DFT results

Task: estimate the r2SCAN+rVV10 result for Se₀.₅Te₀.₃₂Ge₀.₁₈ glass (remark: a learned potential made the glass; this method failed its lab check; its conductivities tend to be low).
Answer: Allen-Feldman thermal conductivity at 300 K 0.125 W m-1 K-1 and heat diffusivity at 300 K 0.103 mm²/s